Simulation summary

AlFe4Mn2Sn5 (Immm) | MACE-MPA-0 (machine-learned potential) | formation energy from the elements: -0.01 eV per atom
Br6PRb (C2/m) | PBEsol | formation energy from the elements: -0.76 eV per atom
Ru4Ni3PdP4 (P-43m) | HSE06 | formation energy from the elements: -0.63 eV per atom
B3NP2 (P3m1) | LDA (remark: doubtful: it includes the strain energy of another functional's geometry) | formation energy from the elements: -0.43 eV per atom
Mg2S3Sr (P-3m1) | MS0 | formation energy from the elements: -1.77 eV per atom
Ni2PbTi (Fm-3m) | OFR2 | formation energy from the elements: -0.16 eV per atom
HfZr3Ti2N6 (P-3m1) | PBEsol | formation energy from the elements: -1.88 eV per atom
ordered W0.5Mo0.5Ru (P4/mmm) | PBEsol | formation energy from the elements: 0.06 eV per atom
Br5ClCsLiSn (P1) | PBEsol | formation energy from the elements: -1.31 eV per atom
ordered Mg0.5Hg0.5Te (Pmn21) | PBEsol | formation energy from the elements: -0.47 eV per atom
CoBiS (Pmn21) | mBEEF | formation energy from the elements: -0.21 eV per atom
Mo2NbV (Fm-3m) | RPA@r2SCAN | formation energy from the elements: -0.09 eV per atom
Hf2RhZn (Fm-3m) | BLYP (remark: doubtful: it includes the strain energy of another functional's geometry) | formation energy from the elements: -0.44 eV per atom
MnTaV2 (Immm) | r2SCAN+rVV10 | formation energy from the elements: -0.09 eV per atom
ordered ScOBr0.5I0.5 (P4mm) | rev-vdW-DF2 | formation energy from the elements: -2.90 eV per atom
Ni2PdSc3 (P4/mmm) | HSE06 | formation energy from the elements: -0.68 eV per atom
CuGaHg2S4 (I-4) | HSE06 | formation energy from the elements: -0.46 eV per atom
COSc4 (P2/m) | LDA (remark: doubtful: it includes the strain energy of another functional's geometry) | formation energy from the elements: -1.38 eV per atom
Ag8F6Te (R-3) | PBEsol | formation energy from the elements: -0.77 eV per atom
Hf2N2Te (P63/mmc) | r2SCAN+rVV10 (remark: doubtful: it includes the strain energy of another functional's geometry) | formation energy from the elements: -1.76 eV per atom
NiPt2Zn (Cmmm) | PET-OMat-S (machine-learned potential) | formation energy from the elements: -0.33 eV per atom
CoPtSi4 (P4/mmm) | BEEF-vdW | formation energy from the elements: -0.37 eV per atom
ordered Mg0.2Cd0.8Te (R3m) | PET-MAD-S 1.6 (machine-learned potential) | formation energy from the elements: -0.68 eV per atom
S5SeZr3 (Cm) | r2SCAN (remark: doubtful: it includes the strain energy of another functional's geometry) | formation energy from the elements: -1.78 eV per atom